Simulation summary

HSE06 on r2SCAN+rVV10 geometries predicts that antipolar orthorhombic (Pbca) HfO2 with Al on 12.5% of the cation sites, Ge on 6.25% of the cation sites and compensating vacancies on 3.12% of the O sites (stress-free, one quasi-random Hf26Al4Ge2O62 cell) (remark: not checked against measurements; the polar phase is strongly distorted) has an energy relative to the polar Pca21 phase of 7.3 meV per formula unit. r2SCAN+rVV10 gives monoclinic (P21/c) HfO2 with Te on 6.25% of the cation sites (stress-free, one quasi-random Hf30Te2O64 cell) (remark: not checked against measurements) an energy relative to the polar Pca21 phase of -44.7 meV per formula unit.